First-principles data

Task: estimate the PW6B95-D3(BJ)//ωB97X-D3(BJ) (ωB97X-V for some structures) result for an intermediate complex in the ligand exchange Co(CH2CHCH2)(CO)3 + AlH(CH3)2 → CoH(CO)3 + Al(CH2CHCH2)(CH3)2 in the gas phase (singlet, with both the old and the new bonds, off the path) (remark: not checked against measurements).
Answer: enthalpy relative to the separated reactants at 298 K -51.3 kJ mol⁻¹

Task: estimate the r2SCAN-D4//ωB97X-D3(BJ) result for the pre-reaction complex of the gas-phase ligand exchange Nb(CH3O)5 + Zn(C2H5)2 → Nb(C2H5)(CH3O)4 + Zn(C2H5)(CH3O) (singlet) (remark: not checked against measurements).
Answer: enthalpy relative to the separated reactants at 298 K -47.2 kJ mol⁻¹

Q: What does PBE0-D3(BJ)//ωB97X-D3(BJ) give for the reactant complex of the gas-phase protolysis TiCpCl3 + HCOOH → Ti(HCOO)Cl3 + CpH (singlet) (remark: not checked against measurements)?
A: The enthalpy relative to the separated reactants at 298 K is -29.5 kJ mol⁻¹.

Q: What does r2SCAN-D4//ωB97X-D3(BJ) give for the pre-reactive complex for the silylation reaction GaF3 + Si2Cl6 → Ga(SiCl3)F2 + SiCl3F in the gas phase (singlet) (remark: not checked against measurements)?
A: The enthalpy relative to the separated reactants at 298 K is -53.0 kJ mol⁻¹.

Task: estimate the r2SCAN-D4//ωB97X-D3(BJ) result for the reactant complex (RC) of the protolysis RuCl2(CO)3(g) + CH3OH(g) → Ru(CH3O)Cl(CO)3(g) + HCl(g) (singlet) (remark: not checked against measurements).
Answer: enthalpy relative to the separated reactants at 298 K -117.4 kJ mol⁻¹

Q: What does ωB97M-V//ωB97X-D3(BJ) give for an intermediate of the gas-phase ligand exchange MoCp2Cl2 + Al(CH3)3 → Mo(CH3)Cp2Cl + Al(CH3)2Cl (singlet, whose only reacting bonds are the old Al-C and the new Al-Cl, off the path) (remark: not checked against measurements; spin-contaminated)?
A: The enthalpy relative to the separated reactants at 298 K is 3.3 kJ mol⁻¹.

Q: What does r2SCAN-D4//ωB97X-D3(BJ) give for the product complex of the gas-phase ligand exchange Rh(hfac)(CO)2 + SiH2Cl2 → RhH(CO)2 + SiHCl2OC(CF3)(CHC(CF3)(O)) (singlet; hfac: hexafluoroacetylacetonate) (remark: not checked against measurements)?
A: The enthalpy relative to the separated reactants at 298 K is 15.7 kJ mol⁻¹.

Q: What does PBE0-D3(BJ)//ωB97X-D3(BJ) give for the prereactive complex in the gas-phase abstraction reaction of SnCl2 with CH3 forming SnCl and CH3Cl (doublet) (remark: not checked against measurements)?
A: The enthalpy relative to the separated reactants at 298 K is -96.7 kJ mol⁻¹.

Task: estimate the r2SCAN-D4//ωB97X-D3(BJ) result for the reactant complex (RC) of the protolysis Hf(NH2)Cl3(g) + NH3(g) → Hf(NH2)2Cl2(g) + HCl(g) (singlet) (remark: not checked against measurements).
Answer: enthalpy relative to the separated reactants at 298 K -89.1 kJ mol⁻¹

Task: estimate the PBE0-D3(BJ)//ωB97X-D3(BJ) result for the product complex of the gas-phase abstraction Ir(Me-amd)(CO)2 + NH2 → Ir(CH3NC(CH3)NCH2)(CO)2 + NH3 (doublet; Me-amd: N,N'-dimethylacetamidinate) (remark: not checked against measurements).
Answer: enthalpy relative to the separated reactants at 298 K -112.7 kJ mol⁻¹

Task: estimate the PW6B95-D3(BJ)//ωB97X-D3(BJ) result for the reactant complex of the gas-phase oxidative addition IrCl3 + CH3CH2I → Ir(C2H5)Cl3I (triplet) (remark: not checked against measurements; strong spin-orbit coupling is left out).
Answer: enthalpy relative to the separated reactants at 298 K -109.6 kJ mol⁻¹

Task: estimate the ωB97M-V//ωB97X-D3(BJ) result for the product complex of the gas-phase protolysis MgCp2 + HCl → MgCpCl + CpH (singlet) (remark: not checked against measurements).
Answer: enthalpy relative to the separated reactants at 298 K -82.6 kJ mol⁻¹

Task: estimate the PBE0-D3(BJ)//ωB97X-D3(BJ) result for the pre-reaction complex of the gas-phase ligand exchange IrCl3 + Al(C2H5)3 → Ir(C2H5)Cl2 + Al(C2H5)2Cl (triplet) (remark: not checked against measurements; strong spin-orbit coupling is left out).
Answer: enthalpy relative to the separated reactants at 298 K -104.1 kJ mol⁻¹

Q: What does r2SCAN-D4//ωB97X-D3(BJ) give for the reactant complex (RC) of the protolysis GeH2(OH)2(g) + H2O(g) → GeH(OH)3(g) + H2(g) (singlet) (remark: not checked against measurements)?
A: The enthalpy relative to the separated reactants at 298 K is -30.7 kJ mol⁻¹.

Q: What does r2SCAN-D4//ωB97X-D3(BJ) give for the reactant complex of the gas-phase abstraction Pt(MeCp)(CH3)3 + Br → Pt(cyclo[C(CH2)CHCHCHCH])(CH3)3 + HBr (doublet) (remark: not checked against measurements)?
A: The enthalpy relative to the separated reactants at 298 K is -101.4 kJ mol⁻¹.

Task: estimate the PBE0-D3(BJ)//ωB97X-D3(BJ) result for the reactant complex of the gas-phase protolysis Mo(NH2)Cl3 + NH3 → Mo(NH2)2Cl2 + HCl (triplet) (remark: not checked against measurements).
Answer: enthalpy relative to the separated reactants at 298 K -117.9 kJ mol⁻¹

Task: estimate the PBE0-D3(BJ)//ωB97X-D3(BJ) result for an intermediate of the gas-phase ligand exchange Ir(acac)(cod) + Al(CH3)2Cl → Ir(cod)Cl + Al(acac)(CH3)2 (singlet, with both the old and the new bonds; acac: acetylacetonate, cod: 1,5-cyclooctadiene) (remark: not checked against measurements).
Answer: enthalpy relative to the separated reactants at 298 K -88.8 kJ mol⁻¹

Q: What does r2SCAN-D4//ωB97X-D3(BJ) give for the reactant complex of the gas-phase protolysis SnCl4 + CH3CH2OH → Sn(CH3CH2O)Cl3 + HCl (singlet) (remark: not checked against measurements)?
A: The enthalpy relative to the separated reactants at 298 K is -43.6 kJ mol⁻¹.

Task: estimate the PBE0-D3(BJ)//ωB97X-D3(BJ) result for the reactant complex of the gas-phase ligand exchange Mo(CH2CHCH2)Cp(CO)2 + Al(CH3)3 → Mo(CH3)Cp(CO)2 + Al(CH2CHCH2)(CH3)2 (singlet) (remark: not checked against measurements).
Answer: enthalpy relative to the separated reactants at 298 K -26.6 kJ mol⁻¹

Task: estimate the PW6B95-D3(BJ)//ωB97X-D3(BJ) result for an intermediate of the gas-phase ligand exchange AlH(CH3CH(CH3)O)(CH3) + AlH3 → AlH2(CH3CH(CH3)O) + AlH2(CH3) (singlet, with both the old and the new bonds) (remark: not checked against measurements).
Answer: enthalpy relative to the separated reactants at 298 K -109.2 kJ mol⁻¹

Task: estimate the PW6B95-D3(BJ)//ωB97X-D3(BJ) result for the product complex of the gas-phase protolysis Ni(CH2CHCH2)Cp + CH3CH(CH3)OH → Ni(CH3CH(CH3)O)Cp + CH3CHCH2 (singlet) (remark: not checked against measurements).
Answer: enthalpy relative to the separated reactants at 298 K -2.8 kJ mol⁻¹

Q: What does ωB97M-V//ωB97X-D3(BJ) give for the reactant-complex minimum on the gas-phase potential energy surface for the protolysis AlCl3 + CH3C(O)OH → Al(CH3C(O)O)Cl2 + HCl (singlet) (remark: not checked against measurements)?
A: The enthalpy relative to the separated reactants at 298 K is -149.7 kJ mol⁻¹.

Q: What does ωB97M-V//ωB97X-D3(BJ) give for the product complex of the gas-phase protolysis Hf(N(CH3)2)4 + CH3CH(CH3)OH → Hf(CH3CH(CH3)O)(N(CH3)2)3 + HN(CH3)2 (singlet) (remark: not checked against measurements)?
A: The enthalpy relative to the separated reactants at 298 K is -147.7 kJ mol⁻¹.

Task: estimate the PBE0-D3(BJ)//ωB97X-D3(BJ) result for an intermediate of the gas-phase ligand exchange NbI5 + Al(CH3)2Cl → NbClI4 + Al(CH3)2I (singlet, with both the old and the new bonds) (remark: not checked against measurements).
Answer: enthalpy relative to the separated reactants at 298 K -83.9 kJ mol⁻¹